DFT results

According to r²SCAN on r²SCAN+rVV10 geometries, a surface Hf atom (bonded to 5 O, and to F of the adsorbate; 1.4 Å below the adsorbate-free surface's top heavy atom) beside reacted WF6 (split into F5H2NW (with NH2 from the slab, on Hf and O) and F (on Hf)) on aminated monoclinic HfO2(001), with 3.8 bridging NH2 and 3.8 bridging OH per nm² (coverage 0.95 per nm²) (remark: the surface is metastable, as it has a lower form; other products may be lower) has an atoms-in-molecules (AIM) charge on Hf in the ground state of 2.61 e and a Bader charge of Hf with the core hole (hole charge included) of 2.77 e.

At the r²SCAN on r²SCAN+rVV10 geometries level, a Hf atom (in C11H25HfN3; bonded to 3 N and 5 C, and to O of the surface) of reacted HfCp(NMe2)3 (turned into C11H25HfN3 (with H2 from the slab, on O)) on β-phase Ga₂O₃ (010) facet with a hydroxyl layer of 5.8 terminally bound and 5.8 bridge-bonded OH per nm² (surface coverage 0.73 nm⁻²) (remark: other products may be lower) shows an atoms-in-molecules (AIM) charge on Hf in the ground state of 2.37 e, a Bader charge of Hf with the core hole (hole charge included) of 2.34 e and a Bader electrons gained by the adsorbate upon core-hole creation (overestimates the charge transfer) of 0.25.

According to r2SCAN, an extra Hf atom in amorphous Ta50C25N25 (relaxed from the largest voids, mean over sites) (remark: a learned potential made the glass) has a Hf Bader charge at the local minimum of 1.72 e, a VB(Hf), relaxed site of 12.3 Å^3, a Hf magmom, relaxed site of 0 μB and a nearest-neighbor distance of Hf in the relaxed structure of 2.14 angstrom.